SrBi2O4 (C2/m) was studied in r²SCAN+rVV10, where its 44 component of the elastic stiffness tensor in Voigt notation equals 32.0 GPa, its 55 component of the elastic stiffness tensor in Voigt notation equals 17.1 GPa, its 66 component of the elastic stiffness tensor in Voigt notation equals 12.6 GPa, its 15 component of the elastic stiffness tensor in Voigt notation equals 5.2 GPa, its 25 component of the elastic stiffness tensor in Voigt notation equals 2.9 GPa and its 35 component of the elastic stiffness tensor in Voigt notation equals 10.1 GPa.

BaAgCr2O8 (P-1) was studied in r²SCAN, where its 45 component of the elastic stiffness tensor in Voigt notation equals 2.1 GPa, its 46 component of the elastic stiffness tensor in Voigt notation equals 2.9 GPa and its 56 component of the elastic stiffness tensor in Voigt notation equals 8.0 GPa.

Within r²SCAN, InAl2B28 (P1) is found to have a 24 component of the elastic stiffness tensor in Voigt notation of 45.0 GPa, a 25 component of the elastic stiffness tensor in Voigt notation of 8.2 GPa, a 26 component of the elastic stiffness tensor in Voigt notation of 16.0 GPa, a 34 component of the elastic stiffness tensor in Voigt notation of 16.1 GPa, a 35 component of the elastic stiffness tensor in Voigt notation of -31.0 GPa and a 36 component of the elastic stiffness tensor in Voigt notation of 5.8 GPa.

huanzalaite (magnesium wolframate) was studied in r²SCAN, where its 44 component of the elastic stiffness tensor in Voigt notation equals 76.7 GPa, its 55 component of the elastic stiffness tensor in Voigt notation equals 92.9 GPa, its 66 component of the elastic stiffness tensor in Voigt notation equals 43.8 GPa, its 15 component of the elastic stiffness tensor in Voigt notation equals 11.2 GPa, its 25 component of the elastic stiffness tensor in Voigt notation equals -4.3 GPa and its 35 component of the elastic stiffness tensor in Voigt notation equals 25.1 GPa.

barium difluoride (P6_3/mmc) was studied in r²SCAN (remark: elastically unstable), where its 11 component of the elastic stiffness tensor in Voigt notation equals 106 GPa, its 12 component of the elastic stiffness tensor in Voigt notation equals 114 GPa, its 13 component of the elastic stiffness tensor in Voigt notation equals 36.1 GPa, its 33 component of the elastic stiffness tensor in Voigt notation equals 67.4 GPa and its 44 component of the elastic stiffness tensor in Voigt notation equals 26.0 GPa.

Within r²SCAN, Sc11Nb3O24 (P1) is found to have a 45 component of the elastic stiffness tensor in Voigt notation of 9.7 GPa, a 46 component of the elastic stiffness tensor in Voigt notation of 9.8 GPa and a 56 component of the elastic stiffness tensor in Voigt notation of 16.2 GPa.

tellurium(IV) oxide (P-1) was studied in r²SCAN, where its 11 component of the elastic stiffness tensor in Voigt notation equals 32.8 GPa, its 12 component of the elastic stiffness tensor in Voigt notation equals 18.0 GPa, its 13 component of the elastic stiffness tensor in Voigt notation equals 26.2 GPa, its 22 component of the elastic stiffness tensor in Voigt notation equals 62.6 GPa, its 23 component of the elastic stiffness tensor in Voigt notation equals 14.3 GPa and its 33 component of the elastic stiffness tensor in Voigt notation equals 66.8 GPa.

Within r²SCAN, ordered MnSb0.25As0.75 (P-6m2) is found to have a 11 component of the elastic stiffness tensor in Voigt notation of 112 GPa, a 12 component of the elastic stiffness tensor in Voigt notation of 51.3 GPa, a 13 component of the elastic stiffness tensor in Voigt notation of 38.8 GPa, a 33 component of the elastic stiffness tensor in Voigt notation of 89.7 GPa and a 44 component of the elastic stiffness tensor in Voigt notation of 52.3 GPa.

Y3In3HfTe8 (R-3m) was studied in r²SCAN+rVV10, where its 11 component of the elastic stiffness tensor in Voigt notation equals 60.4 GPa, its 12 component of the elastic stiffness tensor in Voigt notation equals 12.8 GPa, its 13 component of the elastic stiffness tensor in Voigt notation equals 14.9 GPa, its 33 component of the elastic stiffness tensor in Voigt notation equals 45.4 GPa, its 44 component of the elastic stiffness tensor in Voigt notation equals 26.4 GPa and its 14 component of the elastic stiffness tensor in Voigt notation equals -10.2 GPa.

Within r²SCAN, Pd5SbP (P4/mmm) is found to have a 11 component of the elastic stiffness tensor in Voigt notation of 215 GPa, a 12 component of the elastic stiffness tensor in Voigt notation of 162 GPa, a 13 component of the elastic stiffness tensor in Voigt notation of 125 GPa, a 33 component of the elastic stiffness tensor in Voigt notation of 217 GPa, a 44 component of the elastic stiffness tensor in Voigt notation of 35.0 GPa and a 66 component of the elastic stiffness tensor in Voigt notation of 44.0 GPa.

Within r²SCAN+rVV10, LaSc3Te6 (P21/m) is found to have a 44 component of the elastic stiffness tensor in Voigt notation of 31.2 GPa, a 55 component of the elastic stiffness tensor in Voigt notation of 26.9 GPa, a 66 component of the elastic stiffness tensor in Voigt notation of 24.1 GPa, a 15 component of the elastic stiffness tensor in Voigt notation of 4.6 GPa, a 25 component of the elastic stiffness tensor in Voigt notation of 2.7 GPa and a 35 component of the elastic stiffness tensor in Voigt notation of -6.1 GPa.

Within r²SCAN+rVV10, Ag4AuTe5 (I4/m) is found to have a 16 component of the elastic stiffness tensor in Voigt notation of 16.9 GPa.

Within r²SCAN+rVV10, tantalum(IV) telluride (Fmm2) (remark: elastically unstable) is found to have a 11 component of the elastic stiffness tensor in Voigt notation of 116 GPa, a 12 component of the elastic stiffness tensor in Voigt notation of 11.9 GPa, a 13 component of the elastic stiffness tensor in Voigt notation of 34.5 GPa, a 22 component of the elastic stiffness tensor in Voigt notation of 36.6 GPa, a 23 component of the elastic stiffness tensor in Voigt notation of 4.5 GPa and a 33 component of the elastic stiffness tensor in Voigt notation of 115 GPa.

AgPdO2 (P2/m) was studied in r²SCAN, where its 46 component of the elastic stiffness tensor in Voigt notation equals -16.0 GPa.

Within r²SCAN+rVV10, C12H2AgBr2N4 (P-1) is found to have a 11 component of the elastic stiffness tensor in Voigt notation of 22.9 GPa, a 12 component of the elastic stiffness tensor in Voigt notation of 10.1 GPa, a 13 component of the elastic stiffness tensor in Voigt notation of 7.8 GPa, a 22 component of the elastic stiffness tensor in Voigt notation of 52.8 GPa, a 23 component of the elastic stiffness tensor in Voigt notation of 23.8 GPa and a 33 component of the elastic stiffness tensor in Voigt notation of 50.2 GPa.

Within r²SCAN, Sc4Pt2Au (R-3m) is found to have a 11 component of the elastic stiffness tensor in Voigt notation of 149 GPa, a 12 component of the elastic stiffness tensor in Voigt notation of 115 GPa, a 13 component of the elastic stiffness tensor in Voigt notation of 82.4 GPa, a 33 component of the elastic stiffness tensor in Voigt notation of 161 GPa, a 44 component of the elastic stiffness tensor in Voigt notation of 39.8 GPa and a 14 component of the elastic stiffness tensor in Voigt notation of -8.4 GPa.

Within r²SCAN, zinc(II) sulfide (P3m1) is found to have a 11 component of the elastic stiffness tensor in Voigt notation of 129 GPa, a 12 component of the elastic stiffness tensor in Voigt notation of 59.7 GPa, a 13 component of the elastic stiffness tensor in Voigt notation of 45.0 GPa, a 33 component of the elastic stiffness tensor in Voigt notation of 148 GPa, a 44 component of the elastic stiffness tensor in Voigt notation of 30.4 GPa and a 14 component of the elastic stiffness tensor in Voigt notation of 0.0 GPa.

Within r²SCAN+rVV10, Sr3Zn2As4 (C2/m) is found to have a 46 component of the elastic stiffness tensor in Voigt notation of 6.1 GPa.

CaAgBiTe3 (P21/m) was studied in r²SCAN+rVV10, where its 46 component of the elastic stiffness tensor in Voigt notation equals -0.1 GPa.

dissakisite CaLaMgAl2Si3O12(OH) was studied in r²SCAN, where its 44 component of the elastic stiffness tensor in Voigt notation equals 65.7 GPa, its 55 component of the elastic stiffness tensor in Voigt notation equals 69.1 GPa, its 66 component of the elastic stiffness tensor in Voigt notation equals 96.3 GPa, its 15 component of the elastic stiffness tensor in Voigt notation equals 25.8 GPa, its 25 component of the elastic stiffness tensor in Voigt notation equals 5.7 GPa and its 35 component of the elastic stiffness tensor in Voigt notation equals 23.0 GPa.

Mg2Bi (I4/mmm) was studied in r²SCAN, where its 11 component of the elastic stiffness tensor in Voigt notation equals 68.5 GPa, its 12 component of the elastic stiffness tensor in Voigt notation equals 19.8 GPa, its 13 component of the elastic stiffness tensor in Voigt notation equals 36.5 GPa, its 33 component of the elastic stiffness tensor in Voigt notation equals 72.5 GPa, its 44 component of the elastic stiffness tensor in Voigt notation equals 8.1 GPa and its 66 component of the elastic stiffness tensor in Voigt notation equals 26.7 GPa.

Ag2SiSe3 (Cc) was studied in r²SCAN+rVV10, where its 11 component of the elastic stiffness tensor in Voigt notation equals 45.5 GPa, its 12 component of the elastic stiffness tensor in Voigt notation equals 24.0 GPa, its 13 component of the elastic stiffness tensor in Voigt notation equals 21.2 GPa, its 22 component of the elastic stiffness tensor in Voigt notation equals 94.7 GPa, its 23 component of the elastic stiffness tensor in Voigt notation equals 46.0 GPa and its 33 component of the elastic stiffness tensor in Voigt notation equals 85.0 GPa.

Within r²SCAN, Zr5Mo (C2/m) is found to have a 46 component of the elastic stiffness tensor in Voigt notation of -8.5 GPa.

La5Fe2 (C2/c) was studied in r²SCAN, where its 11 component of the elastic stiffness tensor in Voigt notation equals 56.2 GPa, its 12 component of the elastic stiffness tensor in Voigt notation equals 21.4 GPa, its 13 component of the elastic stiffness tensor in Voigt notation equals 18.7 GPa, its 22 component of the elastic stiffness tensor in Voigt notation equals 45.1 GPa, its 23 component of the elastic stiffness tensor in Voigt notation equals 21.7 GPa and its 33 component of the elastic stiffness tensor in Voigt notation equals 46.0 GPa.

Y2Sc3S6 (C2/m) was studied in r²SCAN, where its 46 component of the elastic stiffness tensor in Voigt notation equals 22.1 GPa.

Y2ZrRh2 (Immm) was studied in r²SCAN, where its 44 component of the elastic stiffness tensor in Voigt notation equals 23.7 GPa, its 55 component of the elastic stiffness tensor in Voigt notation equals 38.8 GPa and its 66 component of the elastic stiffness tensor in Voigt notation equals 33.8 GPa.

Within r²SCAN, Pb3(SeO3)2I2 (C2/c) is found to have a 44 component of the elastic stiffness tensor in Voigt notation of 12.6 GPa, a 55 component of the elastic stiffness tensor in Voigt notation of 12.9 GPa, a 66 component of the elastic stiffness tensor in Voigt notation of 21.7 GPa, a 15 component of the elastic stiffness tensor in Voigt notation of -1.0 GPa, a 25 component of the elastic stiffness tensor in Voigt notation of 0.8 GPa and a 35 component of the elastic stiffness tensor in Voigt notation of 8.4 GPa.

Within r²SCAN, CaIrZn11 (C2/m) is found to have a 11 component of the elastic stiffness tensor in Voigt notation of 162 GPa, a 12 component of the elastic stiffness tensor in Voigt notation of 54.1 GPa, a 13 component of the elastic stiffness tensor in Voigt notation of 63.3 GPa, a 22 component of the elastic stiffness tensor in Voigt notation of 150 GPa, a 23 component of the elastic stiffness tensor in Voigt notation of 81.4 GPa and a 33 component of the elastic stiffness tensor in Voigt notation of 143 GPa.

Within r²SCAN, Mg2PdIn2 (I4/mmm) (remark: elastically unstable) is found to have a 11 component of the elastic stiffness tensor in Voigt notation of 77.9 GPa, a 12 component of the elastic stiffness tensor in Voigt notation of 46.0 GPa, a 13 component of the elastic stiffness tensor in Voigt notation of 46.1 GPa, a 33 component of the elastic stiffness tensor in Voigt notation of 65.3 GPa, a 44 component of the elastic stiffness tensor in Voigt notation of -71.3 GPa and a 66 component of the elastic stiffness tensor in Voigt notation of 27.2 GPa.

Within r²SCAN, ZrPtSi (Pnma) is found to have a 11 component of the elastic stiffness tensor in Voigt notation of 309 GPa, a 12 component of the elastic stiffness tensor in Voigt notation of 140 GPa, a 13 component of the elastic stiffness tensor in Voigt notation of 123 GPa, a 22 component of the elastic stiffness tensor in Voigt notation of 304 GPa, a 23 component of the elastic stiffness tensor in Voigt notation of 133 GPa and a 33 component of the elastic stiffness tensor in Voigt notation of 367 GPa.

Sc3SnS6 (R-3) was studied in r²SCAN, where its 11 component of the elastic stiffness tensor in Voigt notation equals 107 GPa, its 12 component of the elastic stiffness tensor in Voigt notation equals 41.6 GPa, its 13 component of the elastic stiffness tensor in Voigt notation equals 58.7 GPa, its 33 component of the elastic stiffness tensor in Voigt notation equals 126 GPa, its 44 component of the elastic stiffness tensor in Voigt notation equals 29.2 GPa and its 14 component of the elastic stiffness tensor in Voigt notation equals -3.7 GPa.

Within r²SCAN+rVV10, C9H16N2O3 (P-1) is found to have a 45 component of the elastic stiffness tensor in Voigt notation of -4.2 GPa, a 46 component of the elastic stiffness tensor in Voigt notation of 0.3 GPa and a 56 component of the elastic stiffness tensor in Voigt notation of 0.1 GPa.